First-principles data

r2SCAN run on CaAg₂Au₃ (space group P6/mmm, hexagonal) finished: volume = 20.6 Å³ per atom
r2SCAN run on Pd₂PtCdTl₂ (space group Cmmm, orthorhombic) finished: density = 12.09 g/cm³, cohesive energy = 3.45 eV/atom, states at Fermi level = 0.33 per eV per atom